Simulation summary

formula & space group & functional & remark & direct absorption onset at α = 1 μm⁻¹ [eV] & theoretical absorption edge offset above Eg [eV] & direct absorption onset at α = 10 μm⁻¹ [eV] & absorption coefficient at 589 nm from direct transitions [per μm] & ideal PCE at 0.5 μm absorber thickness (direct transitions only) [%] \\
\hline
C₃₀H₂₈S₂ & P-1, triclinic & r2SCAN+rVV10 shifted to the HSE06 gap & - & 3.45 & 0.00 & 3.48 & 0.00 & 1.5 \\
CaGeBr4 & C2 & r2SCAN+rVV10 shifted to the HSE06 gap & - & 3.91 & 0.32 & 4.31 & 0.00 & 0.1 \\
C10H8Br2CdN2 & Pban & r2SCAN+rVV10 shifted to the HSE06 gap & - & 3.77 & 0.44 & 4.81 & 0.00 & 0.3 \\
GdMo₂O₉Sb & C2/c, monoclinic & r2SCAN shifted to the HSE06 gap & - & 4.35 & 0.12 & 4.56 & 0.00 & 0.0 \\
C₁₂H₈Br₂N₄Ni & P-1, triclinic & r2SCAN+rVV10 shifted to the HSE06 gap & - & 3.75 & 0.87 & 4.29 & 0.00 & 0.8 \\
C₂H₄N₆O₂ & C2/c, monoclinic & r2SCAN+rVV10 shifted to the HSE06 gap & - & 2.85 & 0.05 & 2.95 & 0.00 & 6.1 \\
Tl₂VCl₅ (thallium vanadium chloride) & P4/mmm, tetragonal & r2SCAN+U+rVV10 shifted to the HSE06 gap & - & 3.02 & 0.16 & 3.86 & 0.00 & 1.8 \\
Ba3Gd4O9 & R3 & r2SCAN shifted to the HSE06 gap & - & 4.75 & 0.17 & 4.96 & 0.00 & 0.0 \\
TlAgGa₂Cl₈ (thallium silver gallium chloride) & R-3, rhombohedral & r2SCAN+rVV10 shifted to the HSE06 gap & - & 5.29 & 0.44 & 5.73 & 0.00 & 0.0 \\
O₆SbTiY & P-31c, trigonal & r2SCAN shifted to the HSE06 gap & - & 4.93 & 0.18 & 5.07 & 0.00 & 0.0 \\
LiAgMgBr₄ (lithium silver magnesium bromide) & Imma, orthorhombic & r2SCAN+rVV10 shifted to the HSE06 gap & - & 4.19 & 0.06 & 5.36 & 0.00 & 0.0 \\
Ca₅MnS₆ (calcium manganese sulfide) & C2/m, monoclinic & r2SCAN shifted to the HSE06 gap & - & 4.04 & 0.72 & 4.63 & 0.00 & 0.4 \\
BiO₆ScTe & P-31c, trigonal & r2SCAN shifted to the HSE06 gap+SOC & - & 3.30 & 0.13 & 3.91 & 0.00 & 2.2 \\
C₁₃H₂₀O₆S & P-1, triclinic & r2SCAN+rVV10 shifted to the HSE06 gap & - & 6.56 & 0.03 & 8.00 & 0.00 & 0.0 \\
TaVO5 & P4/n & r2SCAN shifted to the HSE06 gap & - & 4.15 & 0.83 & 4.49 & 0.00 & 0.6 \\
Dy₃TmS₆ (dysprosium thulium sulfide) & R-3, rhombohedral & r2SCAN+rVV10 shifted to the HSE06 gap & 4f levels left out & 3.73 & 0.12 & 4.02 & 0.00 & 0.5 \\